When heterolytic Cl⁻ loss from the isolated TiCl4(pyridine) complex under electron impact, yielding TiCl3(pyridine)⁺ with the electron scattered (py: pyridine) is calculated with PBE0-D3(BJ)//ωB97X-D3(BJ) (remark: not checked against measurements), the minimum energy thermochemically required for the reaction at 0 K is 6.38 eV.
We ran CCSD(T)//ωB97X-D3(BJ) on the gas-phase reaction e + CrOCl4 → CrOCl3 + Cl⁺ + 2e (remark: not checked against measurements; some of this molecule's thresholds have a large triples correction) and found that its minimum energy thermochemically required for the reaction at 0 K is 13.38 eV.
We ran PBE0-D3(BJ)//ωB97X-D3(BJ) on the gas-phase dissociative ionization e⁻ + Cu(thd)2 → Cu(thd)⁺ + thd + 2 e⁻ (thd: 2,2,6,6-tetramethyl-3,5-heptanedionato) (remark: not checked against measurements) and found that its minimum energy thermochemically required for the reaction at 0 K is 10.60 eV.
When the gas-phase dissociative ionization e⁻ + ZrCl3(hfac) → ZrCl3⁺ + hfac + 2 e⁻ (hfac: hexafluoroacetylacetonato) is calculated with PBE0-D3(BJ)//ωB97X-D3(BJ) (remark: not checked against measurements), the minimum energy thermochemically required for the reaction at 0 K is 12.83 eV.
When the gas-phase dissociative electron attachment e⁻ + TiH(iPr)3 → TiH(iPr)2⁻ (rearranged) + iPr is calculated with ωB97M-V//ωB97X-D3(BJ) (remark: not checked against measurements), the minimum energy thermochemically required for the reaction at 0 K is 1.62 eV.
When the gas-phase dissociative ionization e⁻ + MgPhCl → MgCl + Ph⁺ + 2 e⁻ is calculated with ωB97M-V//ωB97X-D3(BJ) (remark: not checked against measurements), the minimum energy thermochemically required for the reaction at 0 K is 11.25 eV.
When the gas-phase ion-pair formation e⁻ + S(OH)(OtBu) → S(OH)⁻ + OtBu⁺ (rearranged) + e⁻ is calculated with B2GP-PLYP-D3(BJ)//ωB97X-D3(BJ) (remark: not checked against measurements), the minimum energy thermochemically required for the reaction at 0 K is 7.08 eV.
We ran B2GP-PLYP-D3(BJ)//ωB97X-D3(BJ) on the gas-phase dissociative electron attachment e⁻ + CoCp(CO)(CNMe) → Co(CO)(CNMe) + Cp⁻ (CNMe: methyl isocyanide) (remark: not checked against measurements; spin-contaminated) and found that its minimum energy thermochemically required for the reaction at 0 K is 1.73 eV.
We ran B2GP-PLYP-D3(BJ)//ωB97X-D3(BJ) on the gas-phase ion-pair formation e⁻ + VEt3(OH) → VEt3⁺ (rearranged) + OH⁻ + e⁻ (remark: not checked against measurements; spin-contaminated) and found that its minimum energy thermochemically required for the reaction at 0 K is 8.90 eV.
When the gas-phase ion-pair formation e⁻ + SbCl3(SMe2) → SbCl2(SMe2)⁺ + Cl⁻ + e⁻ is calculated with PBE0-D3(BJ)//ωB97X-D3(BJ) (remark: not checked against measurements), the minimum energy thermochemically required for the reaction at 0 K is 6.18 eV.
When the gas-phase dissociative ionization e⁻ + SeMe(OSiMe3) → Se(OSiMe3)⁺ + CH3 + 2 e⁻ is calculated with B2GP-PLYP-D3(BJ)//ωB97X-D3(BJ) (remark: not checked against measurements), the minimum energy thermochemically required for the reaction at 0 K is 10.47 eV.
We ran CCSD(T)//ωB97X-D3(BJ) on the gas-phase dissociative electron attachment e⁻ + S(NHMe)(NEtMe) → S(NEtMe)⁻ + NHMe (remark: not checked against measurements) and found that its minimum energy thermochemically required for the reaction at 0 K is 0.98 eV.
We ran B2GP-PLYP-D3(BJ)//ωB97X-D3(BJ) on the gas-phase dissociative ionization e⁻ + PtF(acac) → Pt(acac) + F⁺ + 2 e⁻ (acac: acetylacetonato) (remark: not checked against measurements) and found that its minimum energy thermochemically required for the reaction at 0 K is 21.77 eV.
When the gas-phase dissociative ionization e⁻ + BMe2(OPh) → BMe(OPh) + CH3⁺ + 2 e⁻ is calculated with B2GP-PLYP-D3(BJ)//ωB97X-D3(BJ) (remark: not checked against measurements), the minimum energy thermochemically required for the reaction at 0 K is 14.13 eV.
We ran PBE0-D3(BJ)//ωB97X-D3(BJ) on the gas-phase dissociative ionization e⁻ + SeH(hmds) → SeH + hmds⁺ (rearranged) + 2 e⁻ (hmds: bis(trimethylsilyl)amido) (remark: not checked against measurements) and found that its minimum energy thermochemically required for the reaction at 0 K is 8.13 eV.
We ran CCSD(T)//ωB97X-D3(BJ) on the gas-phase dissociative ionization e⁻ + V(NtBu)H3 → V(NtBu)H2⁺ (rearranged) + H + 2 e⁻ (remark: not checked against measurements; some of this molecule's thresholds have a large triples correction) and found that its minimum energy thermochemically required for the reaction at 0 K is 8.92 eV.